* OH- and H-passivated Si(100)-2×1 (one of each per dimer, OH lining one side of the row and H the other), surface Si atom (bonded to 3 Si, and to Cl of the adsorbate; 1.6 Å below the adsorbate-free surface's top heavy atom) beside reacted BCl3 (split into BCl2HO (with OH from the slab, with no bond to the surface) and Cl (on Si)), surface coverage 0.85 nm⁻²: r2SCAN+rVV10 (remark: other products may be lower) d_min(Si–Si) 2.35 Å, longest Si–Si bond 2.41 Å, Si(surface)-Cl(adsorbate) bond distance 2.10 Å